1. Cu2Cd0.25Zn0.75GeS4 (space group Pmn21), configurationally random alloy: DFT (r2SCAN) mean nearest neighbour distances (Cd–S) 2.52 Å, mean nearest neighbour distances (Zn–S) 2.36 Å
2. ThGeO4 (thorium germanate) (space group I41/amd), (101) surface plane, Th-terminated, with 2 O beneath: DFT (r2SCAN) outer atoms move out from slab middle (Th) -0.27 Å
3. Zn3SeS2 (space group Cc), S antisite on the Zn site, site 4a at 0.02 0.41 0.01: r2SCAN with HSE06 band edges zero phonon line (hole capture at charge -1) 1.75 eV, relaxation energy (hole capture at charge -1) 0.93 eV, mean phonon energy (hole capture at charge -1) 12 meV, lower bound on the Huang Rhys factor (hole capture at charge -1) 79.7, classical barrier to nonradiative capture (hole capture at charge -1) 0.18 eV, emission peak if radiative (hole capture at charge -1) 0.82 eV
4. W7MoSe16 (space group P-6m2), Re on W's site, site 3k at 0.83 0.17 0.5: r2SCAN+rVV10 with HSE06 band edges unpaired electrons (charge +1) 0.00, unpaired electrons (charge 0) 1, unpaired electrons (charge -1) 0.00
5. Ca2CrHfO6(001) (space group P21/c), O-terminated, with 2 Ca beneath, from the bulk band edges: hybrid DFT (HSE06) ionization potential 5.01 eV
6. YCu6O8 (space group Fm-3m), dilute Si impurity: DFT (r2SCAN) (remark: it replaces Cu) heat of solution at saturation 3.72 eV, change of volume 2.3 Å³ per solute atom
7. CuC4ONH7Cl (space group C2/m), (100) surface, ending in O (out of CuC2ONH2) over H (out of 3 H), C, CH2, 2 H (out of 3 H), CuC2NH2 (out of CuC2ONH2) and 2 Cl: r2SCAN+rVV10 outer atoms move out from slab middle (O) 0.00 Å
8. Mg2CdSeS2 (space group Cmc21), Se-site vacancy: DD-RSH-CAM transition level above valence band (+2/0) 2.40 eV, transition level below conduction band (+2/0) 1.88 eV
9. Li3P7 (trilithium heptaphosphide) (space group P212121), Ge dopant on a P site, site 4a at 0.03 0.94 0.57, in the growth that favours it most: r2SCAN with HSE06 band edges (remark: further charges may be stable) formation energy with Fermi level at valence band top (charge 0) 1.15 eV, formation energy with Fermi level at valence band top (charge -1) 1.82 eV
10. Sr2FeNbO6 (strontium iron niobate) (space group Fm-3m), (110) surface plane, terminated by a half-occupied layer of O, with Sr2FeNbO2 beneath: r2SCAN+U calculated gap at face 2.07 eV
11. ScRh2Al(100) (space group Fm-3m), terminated by a half-occupied layer of Rh, with ScAl beneath: DFT (r2SCAN) surface energy 2.27 J/m2
12. Cs2Ac2ZrSe6 (space group C2/m), Cs antisite on the Ac site: hybrid DFT (HSE06) transition level above valence band (+2/0) 0.58 eV, transition level below conduction band (+2/0) 2.10 eV, transition level above valence band (0/-2) 1.13 eV, transition level below conduction band (0/-2) 1.55 eV
13. Ca3MgN2 (space group C2/m): r2SCAN+rVV10 calculated layer band gap 0.00 eV
14. TiB (space group Pnma), dilute Al solute: DFT (r2SCAN) (remark: it replaces B; with a chemical potential of -1.79 eV for the replaced atom) heat of solution from its element 1.30 eV
15. SrW2O6(021) (space group C2/m), O-terminated, with O and W beneath: r2SCAN+U filled surface states above valence top 0.22 eV, tensile surface stress averaged over directions -0.4 N/m
16. Ba2Ga6O11 (space group Pnnm), Ba self-interstitial: hybrid DFT (HSE06) (remark: further charges may be stable) transition level above valence band (+2/+1) 4.42 eV, transition level below conduction band (+2/+1) 0.12 eV, transition level above valence band (+1/0) 4.51 eV, transition level below conduction band (+1/0) 0.03 eV
17. GaRhCl6 (space group C2): r2SCAN+rVV10 exfoliation energy 13.3 meV/Å², exfoliation energy 52 meV/atom, layer ionisation energy 7.29 eV, layer electron affinity 4.84 eV
18. Mg3V2O8 (magnesium orthovanadate) (space group R-3m), Li dopant on a Mg site: hybrid DFT (HSE06) (remark: further charges may be stable) transition level above valence band (0/-1) 0.74 eV, transition level below conduction band (0/-1) 4.24 eV
19. Ni3Se4O10Cl2(11-1) (space group C2/m), Cl-terminated, with Ni beneath: r2SCAN+U empty surface states below conduction bottom 0.33 eV, tensile surface stress averaged over directions 0.3 N/m
20. BiSb7Te12 (space group C2/m), interstitial Sb: r2SCAN+rVV10 with HSE06 band edges (remark: further charges may be stable) transition level above valence band (+3/+1) 0.35 eV, transition level below conduction band (+3/+1) 0.13 eV
21. GeO2, neutral O vacancy, α-quartz, charge 0: CCSD(T) embedded in RPA+ (remark: this method missed its lab check) formation energy (against half a free O2 molecule) 3.78 eV
22. B2 barium selenide(111), terminated by a half-occupied layer of Se, with Ba beneath: r2SCAN+rVV10 surface energy 0.65 J/m2
23. LiMg2RuH7(10-10) (space group P63/mmc), Mg2H3-terminated, with 4 H beneath, from the bulk band edges: hybrid DFT (HSE06) electron affinity 1.45 eV
24. BaGa2Se4 (space group Cccm), Ga on Se's site, site 8k at 0.25 0.25 0.16: hybrid DFT (HSE06) (remark: further charges may be stable) transition level above valence band (+3/+1) 0.67 eV, transition level below conduction band (+3/+1) 2.14 eV, transition level above valence band (+1/0) 2.03 eV, transition level below conduction band (+1/0) 0.78 eV, transition level above valence band (0/-1) 2.13 eV, transition level below conduction band (0/-1) 0.68 eV